First-principles data

| Formula | Space group | Theory | DOS(EF) [per eV per atom] |
|---|---|---|---|
| inverse Heusler Mn2NiIn | - | r²SCAN | 0.46 |
| hexagonal NbFeAl | P-62m, #189 | r²SCAN | 0.34 |
| NbV2C2 | R-3m | r²SCAN | 0.49 |
| Cu2Ag3Au4 | C2/m | r²SCAN | 0.26 |
| tetragonal La2Ni4AuSi3 | P-4m2, #115 | r²SCAN | 0.69 |
| orthorhombic NbMnCoPt | Pmmm, #47 | r²SCAN | 0.60 |
| Hf2ZnAl3 | R-3m | r²SCAN | 0.33 |
| cubic Ba8Y3Pt4O18 | Pm-3m, #221 | r²SCAN | 0.41 |
| orthorhombic Ca4Cu3Ga | Pmm2, #25 | r²SCAN | 0.60 |
| orthorhombic Y11Ni4In9 | Cmmm, #65 | r²SCAN | 0.52 |
| orthorhombic Ca3LaSn2 | Pmc2_1, #26 | r²SCAN | 0.43 |
| Ti4Zn2O | Fd-3m | r²SCAN | 0.52 |
| trigonal Cs3AgHg2F9 | P-3m1, #164 | r²SCAN | 0.14 |
| Zr3Mn2Ga6 | Pmmn | r²SCAN | 0.57 |
| monoclinic Sr2Ca3Si4 | P2_1/c, #14 | r²SCAN | 0.76 |
| PtAgAu14 | Amm2 | r²SCAN | 0.36 |
| hexagonal BaAuSi | P-6m2, #187 | r²SCAN | 0.64 |
| tetragonal Ag2Zn | I4/mmm, #139 | r²SCAN | 0.28 |
| orthorhombic AgCuRhO4 | Imma, #74 | r2SCAN+U | 0.45 |
| orthorhombic Hf2ZrNiRh2Al3 | Amm2, #38 | r²SCAN | 0.49 |
| monoclinic Cu2AgZn2Al2 | C2/m, #12 | r²SCAN | 0.28 |
| tetragonal ZrNi2In5 | I4/mmm, #139 | r²SCAN | 0.39 |
| orthorhombic Mg2Ir2In | Immm, #71 | r²SCAN | 0.32 |
| Sc5Pd2Ga5 | Immm | r²SCAN | 0.66 |
| Au3SiP7 | P21/m | r²SCAN | 0.022 |
| monoclinic LaMg11Pd | C2/m, #12 | r²SCAN | 0.46 |
| orthorhombic LaY2Ni | Cmcm, #63 | r²SCAN | 0.95 |
| MgPd6Zn5 | Cmmm | r²SCAN | 0.21 |
| orthorhombic VCo6Al5 | Cmmm, #65 | r²SCAN | 0.35 |
| Ni9InSi2 | P4/mmm | r²SCAN | 0.64 |
| monoclinic Ce2AlGe6 | C2/m, #12 | r²SCAN | 0.38 |
| orthorhombic W4BeB3 | Pmm2, #25 | r²SCAN | 0.36 |